Calculated properties

RPBE gives a neutral interstitial lithium atom (Li(i)) in AlBa3As3 in Cmce (28-atom cell) (remark: doubtful) a net spin magnetization integrated over the cell of 0.446 Bohr magnetons and a largest local magnetic moment (spin contribution) of 0.006 Bohr magnetons.

PBE+D3(BJ) predicts that gallium at the germanium position (GaGe) in GeSSe in C2 (1 in 12) (remark: doubtful: the moment doesn't fit the electron count, so bands are partly filled on this k-mesh) has a net spin magnetization integrated over the cell of 0.665 Bohr magnetons and a largest local magnetic moment (spin contribution) of 0.085 Bohr magnetons.